MgSnSbBi (space group R3m); PET-OMat-S (machine-learned potential); second-order elastic constant C44: 8.40 GPa; isotropic Poisson ratio (VRH): 0.385; aggregate compressional wave velocity VP: 2.734 km/s; transverse sound velocity vt of the polycrystalline aggregate: 1.185 km/s; Debye temperature derived from elastic moduli: 119.2 K
VNbP (space group P6̄2m); MACE-MPA-0 (machine-learned potential); second-order elastic constant C44: 150.0 GPa; isotropic Poisson ratio (VRH): 0.295; aggregate compressional wave velocity VP: 7.705 km/s; transverse sound velocity vt of the polycrystalline aggregate: 4.156 km/s; Debye temperature derived from elastic moduli: 575.3 K
ordered In₀.₅Ga₀.₅Se₀.₅Te₀.₅ (space group P3m1); LDA; second-order elastic constant C44: 9.57 GPa; isotropic Poisson ratio (VRH): 0.271
InPdZrLi (space group F4̄3m); PBEsol; second-order elastic constant C44: 91.20 GPa; isotropic Poisson ratio (VRH): 0.268; aggregate compressional wave velocity VP: 5.072 km/s; transverse sound velocity vt of the polycrystalline aggregate: 2.857 km/s; Debye temperature derived from elastic moduli: 369.1 K
BiInLu₂O₆ (space group R3); MACE-MPA-0+D3(BJ) (machine-learned potential); second-order elastic constant C44: 62.09 GPa; isotropic Poisson ratio (VRH): 0.326; aggregate compressional wave velocity VP: 4.981 km/s; transverse sound velocity vt of the polycrystalline aggregate: 2.529 km/s; Debye temperature derived from elastic moduli: 349.5 K
Au₂Mo₃V₃ (space group R32); PET-OMat-S (machine-learned potential); second-order elastic constant C44: 87.75 GPa; isotropic Poisson ratio (VRH): 0.363; aggregate compressional wave velocity VP: 5.126 km/s; transverse sound velocity vt of the polycrystalline aggregate: 2.376 km/s; Debye temperature derived from elastic moduli: 321.3 K
ordered In₁.₅Ga₀.₅BP₃ (space group P3m1); PBEsol; second-order elastic constant C44: 35.42 GPa; isotropic Poisson ratio (VRH): 0.294; theoretical Vickers hardness (Hv, empirical model): 5.862 GPa; aggregate compressional wave velocity VP: 5.506 km/s; transverse sound velocity vt of the polycrystalline aggregate: 2.975 km/s; Debye temperature derived from elastic moduli: 366.6 K
Zn₃LaMg₂ (space group P6/mmm); PET-OMat-S (machine-learned potential); second-order elastic constant C44: 36.60 GPa; isotropic Poisson ratio (VRH): 0.247; aggregate compressional wave velocity VP: 4.332 km/s; transverse sound velocity vt of the polycrystalline aggregate: 2.511 km/s; Debye temperature derived from elastic moduli: 302.1 K
SrCs₂H₄ (space group I4/mmm); PET-MAD-S 1.6+D3(BJ) (machine-learned potential); second-order elastic constant C44: 9.04 GPa; isotropic Poisson ratio (VRH): 0.193; aggregate compressional wave velocity VP: 3.072 km/s; transverse sound velocity vt of the polycrystalline aggregate: 1.896 km/s; Debye temperature derived from elastic moduli: 211.0 K
In₂CdSiO₆ (space group R3̄); SevenNet-l3i5 (machine-learned potential); second-order elastic constant C44: 49.34 GPa; isotropic Poisson ratio (VRH): 0.302; aggregate compressional wave velocity VP: 5.923 km/s; transverse sound velocity vt of the polycrystalline aggregate: 3.152 km/s; Debye temperature derived from elastic moduli: 460.3 K
Na3AuO (space group Pm-3m); BEEF-vdW; second-order elastic constant C44: 19.23 GPa; isotropic Poisson ratio (VRH): 0.236; aggregate compressional wave velocity VP: 3.529 km/s; transverse sound velocity vt of the polycrystalline aggregate: 2.073 km/s; Debye temperature derived from elastic moduli: 252.3 K
Sr₂HFCl₂ (space group P4̄m2); SevenNet-l3i5+D3(BJ) (machine-learned potential); second-order elastic constant C44: 22.42 GPa; isotropic Poisson ratio (VRH): 0.288; aggregate compressional wave velocity VP: 4.477 km/s; transverse sound velocity vt of the polycrystalline aggregate: 2.441 km/s; Debye temperature derived from elastic moduli: 300.2 K
Cu₄RbS₃ (space group P4/mmm); PET-OMAD-S (machine-learned potential); second-order elastic constant C44: 19.73 GPa; isotropic Poisson ratio (VRH): 0.330; aggregate compressional wave velocity VP: 3.752 km/s; transverse sound velocity vt of the polycrystalline aggregate: 1.890 km/s; Debye temperature derived from elastic moduli: 243.8 K
Zn₂Si (space group Fm3̄m); LDA; second-order elastic constant C44: 31.01 GPa; isotropic Poisson ratio (VRH): 0.379; aggregate compressional wave velocity VP: 4.690 km/s; transverse sound velocity vt of the polycrystalline aggregate: 2.072 km/s; Debye temperature derived from elastic moduli: 277.4 K
SnCdMgS₃ (space group P3m1); PET-OMat-S (machine-learned potential); second-order elastic constant C44: 29.91 GPa; isotropic Poisson ratio (VRH): 0.301; aggregate compressional wave velocity VP: 4.751 km/s; transverse sound velocity vt of the polycrystalline aggregate: 2.536 km/s; Debye temperature derived from elastic moduli: 304.2 K
Al₅NiY (space group P4/mmm); MACE-MPA-0 (machine-learned potential); second-order elastic constant C44: 75.05 GPa; isotropic Poisson ratio (VRH): 0.196; aggregate compressional wave velocity VP: 7.179 km/s; transverse sound velocity vt of the polycrystalline aggregate: 4.415 km/s; Debye temperature derived from elastic moduli: 561.0 K
MoIr2Ga (space group P4/mmm); PET-OMat-S (machine-learned potential); second-order elastic constant C44: 118.1 GPa; isotropic Poisson ratio (VRH): 0.293; aggregate compressional wave velocity VP: 5.151 km/s; transverse sound velocity vt of the polycrystalline aggregate: 2.789 km/s; Debye temperature derived from elastic moduli: 378.8 K
ordered In₀.₆Ga₀.₄N (space group R3m); PET-OMAD-S (machine-learned potential); second-order elastic constant C44: 51.11 GPa; isotropic Poisson ratio (VRH): 0.312; theoretical Vickers hardness (Hv, empirical model): 9.387 GPa; aggregate compressional wave velocity VP: 5.853 km/s; transverse sound velocity vt of the polycrystalline aggregate: 3.059 km/s; Debye temperature derived from elastic moduli: 424.3 K
Au₂MgSiTe₄ (space group I4̄2m); PBEsol; second-order elastic constant C44: 21.18 GPa; isotropic Poisson ratio (VRH): 0.371; aggregate compressional wave velocity VP: 3.286 km/s; transverse sound velocity vt of the polycrystalline aggregate: 1.488 km/s; Debye temperature derived from elastic moduli: 160.7 K
Al₆ZnAg₃ (space group P3̄m1); SevenNet-l3i5 (machine-learned potential) (remark: doubtful: the cell is unstable against strain in DFT); second-order elastic constant C44: 16.21 GPa; isotropic Poisson ratio (VRH): 0.419; aggregate compressional wave velocity VP: 4.287 km/s; transverse sound velocity vt of the polycrystalline aggregate: 1.603 km/s; Debye temperature derived from elastic moduli: 211.1 K
CuSrO₆I (space group P312); HISS; second-order elastic constant C44: 45.94 GPa; largest on-site spin moment: 1.154 Bohr magnetons; isotropic Poisson ratio (VRH): 0.285; aggregate compressional wave velocity VP: 5.885 km/s; transverse sound velocity vt of the polycrystalline aggregate: 3.226 km/s; Debye temperature derived from elastic moduli: 451.8 K
ordered KI₀.₂₅Cl₀.₂₅Br₀.₅ (space group I4̄); PET-OMat-S (machine-learned potential); second-order elastic constant C44: 2.18 GPa; isotropic Poisson ratio (VRH): 0.426
Bi₂PdBaO₆ (space group R3); SevenNet-l3i5 (machine-learned potential); second-order elastic constant C44: 23.15 GPa; isotropic Poisson ratio (VRH): 0.331; aggregate compressional wave velocity VP: 3.641 km/s; transverse sound velocity vt of the polycrystalline aggregate: 1.832 km/s; Debye temperature derived from elastic moduli: 237.6 K
AlRhRu₄ (space group P6̄m2); PET-MAD-S 1.6 (machine-learned potential); second-order elastic constant C44: 107.3 GPa; isotropic Poisson ratio (VRH): 0.268; aggregate compressional wave velocity VP: 6.120 km/s; transverse sound velocity vt of the polycrystalline aggregate: 3.446 km/s; Debye temperature derived from elastic moduli: 477.9 K